{"formula": "magnesium tetraboride", "sg": "Pnma, orthorhombic", "case": "(001) face, 11.1 Å film", "xc": "r2SCAN meta-GGA", "mean nearest-neighbour distance [angstrom]": 1.816, "film thickness t from the outermost nuclear positions [angstrom]": 9.647, "minimum nearest-neighbour distance [angstrom]": 1.624}
{"formula": "AlGaPSb", "sg": "Pm, monoclinic", "xc": "DFT (PBEsol)", "average volume per atom [Å³/atom]": 24.2}
{"formula": "CaF2-type uranium dinitride", "case": "(111) face, 9.0 Å film", "xc": "HSE06 hybrid DFT", "computed lowest direct band-gap energy E_dir [eV]": 1.838}
{"formula": "Ca₃Cu₂O₅", "sg": "Immm, orthorhombic", "case": "(010) face, 5.7 Å film", "xc": "WC", "remark": "doubtful: it includes the strain energy of another functional's geometry", "specific surface energy [J m⁻²]": 1.39}